ScAl (space group Pm-3m), vacancy-mediated migration of K, replacing aluminum, with an aluminum-site vacancy as its partner / optB86b-vdW on r2SCAN geometries (remark: the same calculation in r2SCAN missed its lab check; the whole cell distorts, so it may depend on the cell's size) / activation energy of diffusion at a fixed vacancy concentration: 2.12 eV